First-principles data

Task: estimate the r2SCAN result for B4Ba5O14Te in #128.
Answer: mh (∥ ab) 14 mₑ and hole effective mass along c 2.3 mₑ

Q: What does r2SCAN+U give for B2O6Sr2V in #166?
A: The crystal density is 4.45 g/cm3.

Q: What does r2SCAN give for Al3Hf12Sn in #123?
A: The Hf 5d PDOS at EF (states/eV/Hf atom) is 0.77, the Al 3p PDOS at EF (states/eV/Al atom) is 0.22, the Sn 5s PDOS at EF (states/eV/Sn atom) is 0.015 and the Sn 5p PDOS at EF (states/eV/Sn atom) is 0.31.

Task: estimate the r2SCAN result for B2Na2O7Y2 in #14.
Answer: me* (DOS) 0.64 mₑ, effective conduction band density of states (300 K) 1.3e+19 cm^-3, CB1–CB2 separation 0.44 eV, hole mass 7.6 mₑ, density of states effective mass of holes 14 mₑ and effective density of states at the valence band edge at room temperature 1.3e+21 cm^-3

Q: What does r2SCAN+SOC give for CdClO3V in #62?
A: The spin splitting of the valence band is 0.00 meV, the coefficient α of the SOC-induced valence-band spin splitting is 0.00 eV Å, the spin splitting of the conduction band is 0.00 meV and the spin-splitting coefficient αCB is 0.00 eV Å.

Task: estimate the r2SCAN result for Al8FeSc2 in #123.
Answer: enthalpy of formation -0.41 eV per atom

Q: What does r2SCAN give for BiGaPd2 in #59?
A: The electronic density of states N(EF) with SO coupling is 0.40 per eV per atom.

Q: What does r2SCAN give for Au3Nb12Ru in #47?
A: The Re εr at 633 nm wavelength is -8.4 and the imaginary part of the dielectric function at 633 nm is 35.